LDA predicts that TiSiO$_{4}$ (P-6m2, hexagonal) (-0.5% uniaxial strain along [11-20]) has a computed band gap of 4.0 eV.